{"compound": "trigonal AgMnIrO6", "space_group": "P-31c, No. 163", "method": "DFT (r2SCAN)", "mean spins within spheres (Mn) [μB]": 2.39}
{"compound": "hexagonal LaCuAs", "space_group": "P6_3/mmc, No. 194", "method": "DFT (r2SCAN)", "interband ε2 (0.5 eV)": 8.3, "interband ε2 (0.75 eV)": 4.4, "interband ε2 (1 eV)": 2.3, "interband ε2 (1.25 eV)": 5.0, "interband ε2 (1.5 eV)": 12, "interband ε2 (2 eV)": 16}
{"compound": "hexagonal RhIrZn4Si2", "space_group": "P-6m2, No. 187", "method": "DFT (r2SCAN)", "mean Bader basin volume (Rh) [Å³]": 19.1, "mean Bader basin volume (Ir) [Å³]": 23.0, "mean Bader basin volume (Zn) [Å³]": 12.5, "mean Bader basin volume (Si) [Å³]": 12.2}
{"compound": "monoclinic La6AsP2Se3", "space_group": "C2/m, No. 12", "method": "r2SCAN+rVV10", "elastic constant (C11) [GPa]": 168, "elastic constant (C12) [GPa]": 26.1, "elastic constant (C13) [GPa]": 31.0, "elastic constant (C22) [GPa]": 131, "elastic constant (C23) [GPa]": 71.5, "elastic constant (C33) [GPa]": 124}
{"compound": "Na2CuPS4", "space_group": "I-4", "method": "DFT (r2SCAN)", "electron mass (in the ab plane) [m_e]": 3.7, "electron mass (along c) [m_e]": 1.2}
{"compound": "Mg2Pt3Ge", "space_group": "R-3m", "method": "DFT (r2SCAN)", "shear modulus [GPa]": 65.1, "Young's modulus [GPa]": 172, "Poisson ratio": 0.32, "density [g/cm³]": 11.8, "hydrostatic bulk modulus [GPa]": 158, "universal anisotropy index": 0.95}
{"compound": "orthorhombic Sc6Ni5Pd", "space_group": "Cmmm, No. 65", "method": "DFT (r2SCAN)", "bulk modulus [GPa]": 117}
{"compound": "monoclinic Ca2LaBiO6", "space_group": "P2_1/c, No. 14", "method": "DFT (r2SCAN)", "volume [Å³/atom]": 14.8}